First-principles data

According to PBE, an ordered Cd₀.₅Hg₀.₅S(11-20) slab (R3m) (8.3 Å slab) (remark: doubtful: it includes the strain energy of another functional's geometry) has a surface energy per unit area of 0.25 J m⁻².

According to PBEsol, a FeRu(1 1 0) slab (P4/mmm) (5.4 Å slab) (remark: doubtful) has a vacuum work function of 5.02 eV.

According to LDA, a neutral Zr vacancy in HfZrO4 (P-4m2) (24-atom cell) has a total magnetic moment per cell of 4 μ_B and a largest single-site spin moment (m_max) of 0.659 μ_B.

According to SevenNet-0 (machine-learned potential), Ni₃Ga₄ (C2/m) has an E_form of -0.34 eV per atom.

At the r2SCAN level, an ordered InAs₀.₂Sb₀.₈(1 0 0) slab (I-4m2) (9.3 Å slab) shows an electron affinity (EA) of 4.00 eV.

According to PBE+D3(BJ), a sheet of NbWSe₄ (C2/m) (N = 2 layers) has a mean density of states in a window of roughly ±0.2 eV centred on EF of 0.549 states/eV per atom.

According to LDA, CdNiS₂ (P3m1) (remark: doubtful: the average over energy may be far from the value at the Fermi level itself, and can even change the other way) has a mean density of states in a window of roughly ±0.4 eV centred on EF of 0.812 states/eV per atom and a degree of spin polarisation around EF of -25.28 %.

According to MACE-MPA-0 (machine-learned potential), RuCo₂IrSi₈ (Cmmm) has a G_Hill of 34.17 GPa, a Hill Young's modulus EH of 96.04 GPa and a highest Γ-point phonon frequency of the simulation cell of 351.4 cm⁻¹.

According to HSEsol, a sheet of HfPtS₂Te₂ (remark: doubtful) has an ionization potential of 4.89 eV.

At the MACE-MPA-0 (machine-learned potential) level, tin on the platinum site (Sn_Pt) (next to 6 Se) in Pt₃S₂Se₄ (P-3m1) (1/12 substitution) (remark: doubtful: it includes the strain energy of another functional's geometry) shows a substitution energy E_sub of 0.19 eV.

At the PBEsol level, AlPO₄ (I-4) shows a harmonic mean of the directional hole effective masses of 3.760 m_e.

At the PBEsol level, a W₂MoSi₆(0 0 1) slab (C222) (19.8 Å slab) shows a surface energy per unit area of 2.25 J m⁻².